The (11-20) surface of rhombohedral Al3Ag4 (R3m, rhombohedral) (thickness t = 5.8 Å) was studied in HSE06 (remark: doubtful), where its density of states N(E) averaged over approximately E_F ± 0.2 eV equals 0.198 states/eV per atom.
Si substituting for N (next to 1 Al, 2 Ga and 1 In) in InGaAlN3 (Cc) (4.17% Si) was studied in GW (G0W0@HSE06), where its calculated width of the largest electronic gap close to E_F equals 1.212 eV and its calculated HOMO-LUMO energy gap ΔE_HL equals 1.212 eV.